DFT results

When WSTe (R3m) is calculated with PET-OMAD-S+D3(BJ) (machine-learned potential), the volume is 19 Å³ per atom.